Computed values

an O vacancy with added F near the interface of amorphous Al2O3 on SnO(001), 1.1 Å into the amorphous Al2O3 from interface 1 by HISS (remark: one site in one model; not checked against measurements) -> Eb(F) at constant q = +1 (vs. free F atom, Eb > 0 means bound) 7.56 eV, binding energy relative to an isolated F atom (positive if bound) with the Fermi level at the valence band maximum of SnO 6.96 eV, energy released on binding a free F atom with the Fermi level in the middle of the SnO band gap 6.76 eV, Eb vs. free F atom (EF = Ec of SnO, > 0 if bound) 6.56 eV
undercoordinated C site (three Si neighbors, one dangling bond) to which F has been added near the boundary between SiO2 and the polar planes of 4H-SiC (model 2), interface 2 (SiO2 on the carbon face, (000-1), of 4H-SiC), 0.9 Å into the 4H-SiC by HISS (remark: one site in one model; the site was built around H, so may be tight; a lower structure may be missing; not checked against measurements) -> Eb(F) at constant q = 0 (vs. free F atom, Eb > 0 means bound) 3.51 eV, binding energy with respect to free atomic fluorine (positive when bound) for EF at the valence band edge of 4H-SiC 3.51 eV, Eb vs. free F atom (EF = Ev + Eg/2 in 4H-SiC, > 0 if bound) 3.51 eV, binding energy relative to an isolated F atom with the Fermi level at the conduction band minimum of 4H-SiC (positive = bound) 1.95 eV
an O vacancy with added F near the interface of SiO2 on Si(001) (model 2), 0.8 Å into the Si from interface 1 by HSE (remark: one site in one model; the passivant doesn't stay bonded at the defect; not checked against measurements) -> Eb(F) at constant q = 0 (vs. free F atom, Eb > 0 means bound) 3.72 eV
gallium dangling bond back-bonded to three N atoms with an F atom added, near the interface of Si3N4 on the polar faces of GaN, 0.6 Å into the GaN from its (0001) gallium-face interface with Si3N4 (interface 1) by HISS (remark: one site in one model; the site was built around H, so may be tight; a lower structure may be missing; not checked against measurements) -> Eb(F) at constant q = 0 (vs. free F atom, Eb > 0 means bound) 5.83 eV, binding energy relative to an isolated F atom (positive if bound) with the Fermi level at the valence band maximum of GaN 2.82 eV, energy released on binding a free F atom with the Fermi level in the middle of the GaN band gap 4.85 eV, Eb vs. free F atom (EF = Ec of GaN, > 0 if bound) 5.43 eV
a P vacancy with added F near the interface of pseudomorphic In0.5Ga0.5As on InP(001), 2.3 Å into the InP from interface 1 by r²SCAN (remark: one site in one model; includes a wider rearrangement of the stack; not checked against measurements) -> Eb(F) at constant q = 0 (vs. free F atom, Eb > 0 means bound) 5.28 eV, energy released on binding a free F atom with the Fermi level in the middle of the In0.5Ga0.5As band gap 4.98 eV, Eb vs. free F atom (EF = Ec of In0.5Ga0.5As, > 0 if bound) 5.08 eV
interfacial N dangling bond backed by three Ga, with F added, in SiO2 on the polar faces of GaN, 1.1 Å into the GaN from its (000-1) nitrogen-face interface with SiO2 (interface 2) by HISS (remark: one site in one model; the site was built around H, so may be tight; a lower structure may be missing; the passivant doesn't stay bonded at the defect; the defect moves or rebonds away from this site; not checked against measurements) -> Eb(F) at constant q = -1 (vs. free F atom, Eb > 0 means bound) 2.05 eV, energy released on binding a free F atom with the Fermi level in the middle of the GaN band gap 1.83 eV, Eb vs. free F atom (EF = Ec of GaN, > 0 if bound) 3.41 eV
oxygen-vacancy–fluorine complex near the interface of an amorphous Al2O3 film on amorphous SiO2, in the amorphous Al2O3, 5.2 Å away from interface 1 by r²SCAN (remark: one site in one model; includes a wider rearrangement of the stack; not checked against measurements) -> Eb(F) at constant q = +1 (vs. free F atom, Eb > 0 means bound) 7.83 eV
nitrogen on the oxygen site with added fluorine near the interface of a-SiO2 on a-InGaZnO4, in the amorphous InGaZnO4, 1.3 Å away from interface 1 by HSE (remark: one site in one model; includes a wider rearrangement of the stack; an unsure charge correction; its depth differs with its charge; not checked against measurements) -> Eb(F) at constant q = +6 (vs. free F atom, Eb > 0 means bound) 5.35 eV, Eb(F) at constant q = +4 (vs. free F atom, Eb > 0 means bound) 4.79 eV, Eb(F) at constant q = +3 (vs. free F atom, Eb > 0 means bound) 4.06 eV, Eb(F) at constant q = +2 (vs. free F atom, Eb > 0 means bound) 4.40 eV, Eb(F) at constant q = +1 (vs. free F atom, Eb > 0 means bound) 4.60 eV, F binding energy with EF at the valence band edge of a-InGaZnO4 (free-atom reference, positive = bound) 3.42 eV
gallium dangling bond back-bonded to three N atoms with an F atom added, near the interface of HfO2 on GaN(0001), 0.7 Å into the GaN from its (0001) gallium-face interface with HfO2 (interface 1) by HISS (remark: one site in one model; the site was built around H, so may be tight; a lower structure may be missing; the passivant also bonds to other atoms; not checked against measurements) -> Eb(F) at constant q = 0 (vs. free F atom, Eb > 0 means bound) 5.97 eV, binding energy relative to an isolated F atom (positive if bound) with the Fermi level at the valence band maximum of GaN 2.62 eV, energy released on binding a free F atom with the Fermi level in the middle of the GaN band gap 4.65 eV, Eb vs. free F atom (EF = Ec of GaN, > 0 if bound) 5.76 eV
an N vacancy with added F near the interface of Si3N4 on Si(001), 0.3 Å into the amorphous Si3N4 from interface 1 by HISS (remark: one site in one model; the carrier is trapped on other atoms nearby; the defect moves or rebonds away from this site; includes a wider rearrangement of the stack; its depth differs with its charge; not checked against measurements) -> Eb(F) at constant q = 0 (vs. free F atom, Eb > 0 means bound) 6.85 eV
an O vacancy with added F near the interface of SiO2 on the polar faces of Al0.25Ga0.75N, 1.0 Å into the amorphous SiO2 from interface 1, the metal face, (0001), of Al0.25Ga0.75N against SiO2 by HISS (remark: one site in one model; includes a wider rearrangement of the stack; not checked against measurements) -> binding energy relative to an isolated F atom (positive if bound) with the Fermi level at the valence band maximum of Al0.25Ga0.75N 4.32 eV, energy released on binding a free F atom with the Fermi level in the middle of the Al0.25Ga0.75N band gap 6.62 eV
ordinary Si-Si bond with an additional fluorine atom close to the interface between SiO2 and Si0.5Ge0.5(001) coherently strained to Si, d_int = 1.6 Å (in Si0.5Ge0.5, from interface #1) by HSE (remark: one site in one model; its depth differs with its charge; not checked against measurements) -> Eb vs. free F atom (EF = Ec of Si0.5Ge0.5, > 0 if bound) 3.99 eV